Formula; Case; Method; Remark; Area-normalised count of contacts from film zirconium to electrode titanium [per nm²]; Minimum distance between Zr in the film and Ti in the electrode [Å]; Average contact length d_avg from zirconium in the film to titanium in the electrode [Å]
a shorted capacitor of tetragonal (P4mm) PbZr0.5Ti0.5O3 (001) between TiN(001) electrodes; 16 cation planes thick, ending in (Zr,Ti)O2 below and PbO above, ordered alloy, rock-salt TiN strained to fit the film, abrupt single-domain model, polarized away from the top interface, at the interface that the polarization points toward; r2SCAN+rVV10; "not checked against measurements; the electrode is strained by up to 5.5%"; 12.6; 2.92; 2.93